When O2 adsorbed on fluorinated bixbyite In2O3(111), with 10.1 F per nm² (coverage 0.56 per nm², intact) is calculated with r²SCAN+rVV10 (remark: one of several forms of this termination), the shortest bond from adsorbate O to surface In is 2.64 Å and the largest change in O-O bond length on adsorption is 0.000 Å.